Simulation summary

Calculations on t-tellurium (+1% biaxial strain in the (0001) plane) with DFT-LDA (remark: doubtful: the gap is so narrow that the bands may be crossed or inverted) yield a calculated minimum vertical band gap of 0.034 eV. As measured, unstrained Te (P3121) has a band gap of 0.32 eV (300 K, direct).